We ran DFT-PBE on orthorhombic BaCaCdSb₂ (Cmc2₁) and found that its D_calc is 5.25 g cm⁻³, its formation energy with respect to competing phases is -42 meV atom⁻¹ and its energy of cohesion is 2.88 eV atom⁻¹.
We ran DFT-PBE on tetragonal Cr₅Pt₄Ge (P4/m) and found that its D_calc is 12.90 g cm⁻³, its formation energy with respect to competing phases is 4 meV atom⁻¹, its energy of cohesion is 4.94 eV atom⁻¹ and its DOS(EF) is 0.33 per eV per atom.